Simulation summary

| Compound | Symmetry | Theory | Result |
|---|---|---|---|
| Zr3STe5 | P3m1 | vdW-DF | E<sub>form</sub> -1.08 eV/atom |
| Zr<sub>6</sub>CN<sub>5</sub> | No. 162 | vdW-DF-cx | average DOS within approximately ±0.4 eV of the Fermi level 0.273 states/eV per atom |